Calculated properties

| formula | system | method | remark | ²⁹Si principal hyperfine coupling constant (smallest in magnitude) [MHz] | median-magnitude eigenvalue of A(²⁹Si) [MHz] | ²⁹Si A-tensor eigenvalue of greatest magnitude [MHz] |
|---|---|---|---|---|---|---|
| c-silicon | Tc_Si defect, charge 0, spin 1/2, about D2d symmetry, nucleus: Si with 4 Si at 2.36 Å, 7.69 Å from the atom with the most spin, mean of 4 alike | DFT-HSE06 | the isotropic part lacks core polarization | -0.98 | -1.08 | -1.56 |